When Cr_Rh at the Σ3 (111)[1-10] STGB in CsCl-type RhAl (most stable site, solute coverage of 1 atom per 0.61 nm²) is calculated with DFT (r2SCAN), the shortest Cr–Al interatomic distance involving the solute is 2.77 Å, the shortest Cr–Rh interatomic distance involving the solute is 3.08 Å, the Hirshfeld-projected local moment on the Cr impurity atom is 3.54 μB and the chromium solute atomic volume from Voronoi analysis is 16.9 Å3.